With PBEsol+DMFT, we obtain for Cu-site Zn (Zn_Cu) in elpasolite Rb₂NaCuF₆ (1/4 substitution) a maximum long-time d-shell magnetic moment in the paramagnetic phase of 1.772 μ_B and a largest instantaneous d-shell moment m_inst of 1.824 μ_B.
With PBEsol+DMFT, we obtain for Mo3VS6Se2 [P-6m2] a maximum long-time d-shell magnetic moment in the paramagnetic phase of 0.605 μ_B and a largest instantaneous d-shell moment m_inst of 1.892 μ_B.
Calculations on Sc₂ZrTaNi₈Ga₄ [Imm2] with PBEsol+DMFT yield a maximum long-time d-shell magnetic moment in the paramagnetic phase of 0.051 μ_B, a largest instantaneous d-shell moment m_inst of 1.026 μ_B and a mass enhancement m*/m of 1.131.
With PBEsol+DMFT, we obtain for Nb-site Mn (Mn_Nb) in cubic BaNbO₃ (12.5% Mn doping) a maximum long-time d-shell magnetic moment in the paramagnetic phase of 4.796 μ_B and a largest instantaneous d-shell moment m_inst of 4.817 μ_B.
With PBEsol+DMFT, we obtain for 1T-PdSe2 [P-3m1] a maximum long-time d-shell magnetic moment in the paramagnetic phase of 0.034 μ_B, a largest instantaneous d-shell moment m_inst of 0.952 μ_B and a mass enhancement m*/m of 1.036.
Calculations on LaMn₂BSi₂ [P4/mmm] with PBEsol+DMFT yield a maximum long-time d-shell magnetic moment in the paramagnetic phase of 0.970 μ_B and a largest instantaneous d-shell moment m_inst of 2.103 μ_B.
With PBEsol+DMFT, we obtain for Zn substituting for As in Sc2CoAs [Amm2] (1 in 6) a maximum long-time d-shell magnetic moment in the paramagnetic phase of 0.204 μ_B and a largest instantaneous d-shell moment m_inst of 1.438 μ_B.
With PBEsol+DMFT, we obtain for Mn₃P (001) [Cmcm] (film thickness 6.9 Å) (remark: not the ground state) a maximum long-time d-shell magnetic moment in the paramagnetic phase of 3.872 μ_B and a largest instantaneous d-shell moment m_inst of 3.957 μ_B.